Calculated properties

- Gd$_3$NTe$_3$ (space group P2$_1$/c): r2SCAN+rVV10 E$_{form}$ -1.74 eV per atom
- Ca$_2$Sn$_2$OsO$_4$(SO$_4$)$_5$ (space group P1): r2SCANh theoretical E$_g$ 2.02 eV
- Ca$_5$Ir$_2$ICl (space group R3m): r2SCAN meta-GGA incompressibility 33 GPa
- Co$_3$Mn$_4$O$_{14}$ (space group Cc): r2SCAN+U (remark: the magnetic order is undecided) magnetization M 0.62 μ_B/atom
- FeCoSi2 (space group P21): revTPSS E$_{form}$ -0.68 eV per atom
- PrIF2 (space group P-3m1): r2SCAN+rVV10 (remark: 4f levels left out) theoretical E$_g$ 3.06 eV
- Li$_2$BeSiC$_2$ (space group I-42d): r2SCAN meta-GGA incompressibility 153 GPa
- Ba$_6$Mg$_2$Sb$_2$Te$_5$ (space group R-3m), point defect Vac$_{Te}^{×}$, Te-rich conditions: r2SCAN+rVV10 formation energy 4.47 eV
- ZnAl2ZrN4 (space group Pc): r2SCAN meta-GGA magnetization M 0.00 μ_B/atom
- Mn$_3$TiN$_4$ (space group I4/mmm), point defect Vac$_{N}^{×}$, N-rich conditions: r2SCAN meta-GGA formation energy 0.95 eV
- YBiO (space group P4/nmm): r2SCAN meta-GGA volume per atom 21.6 Å³/atom
- Zr$_4$TcPd$_{11}$ (space group I4/mmm): r2SCAN meta-GGA elastic shear modulus 82 GPa, Young's modulus 214 GPa
- NaIn$_2$O$_4$ (space group Fd-3m): r2SCAN meta-GGA volumetric mass density 5.31 g/cm³, energy relative to competing phases 219 meV atom⁻¹, cohesive energy of the solid 3.98 eV per atom, electronic DOS g(E$_F$) 0.96 per eV per atom
- BaZr$_6$Sn (space group Cmcm): r2SCAN meta-GGA magnetization M 0.00 μ_B/atom
- YGaC (space group Cmcm): r2SCAN meta-GGA volume per atom 16.0 Å³/atom
- HfSb$_2$O$_7$ (space group C2/c): r2SCAN meta-GGA magnetization M 0.00 μ_B/atom
- BiF3 (space group P63/mmc): HSE06 hybrid DFT theoretical E$_g$ 5.18 eV
- PdMo$_2$O$_8$ (space group Pnnm), point defect N$_{O}$: the study of a defect (r2SCAN, along one configuration coordinate) acceptor-related photoluminescence bandwidth (room temperature) 0.46 eV, Huang–Rhys parameter S of the defect center 4.9
- ScInF6 (space group R-3, no. 148): r2SCAN0 E$_{form}$ -3.65 eV per atom
- rubidium(I) oxide (space group P4$_2$/mnm): r2SCAN+rVV10 volumetric mass density 3.52 g/cm³, cohesive energy of the solid 2.54 eV per atom [lab value: Rb2O (Fm-3m): cohesive energy 743 kJ/mol (atomization energy of the solid, per formula unit); Rb2O (cubic, Fm-3m): density 4 g/cm³ (298 K)]
- Ba$_8$ZrTi$_7$O$_{24}$ (space group I4mm): r2SCAN meta-GGA volumetric mass density 6.01 g/cm³, energy relative to competing phases 5 meV atom⁻¹, cohesive energy of the solid 6.50 eV per atom
- (103)-oriented Ba$_4$SrGe$_3$ surface (space group I4/mcm): DFT (PBEsol) surface energy 0.57 J m-2
- LiSrCaZnPN$_4$ (space group P2$_1$): r2SCAN meta-GGA volumetric mass density 3.98 g/cm³, energy relative to competing phases 85 meV atom⁻¹, cohesive energy of the solid 4.16 eV per atom
- Fe8Ga (space group C2/m), (100) surface: r2SCAN meta-GGA E$_{vac}$ − E$_F$ 4.36 eV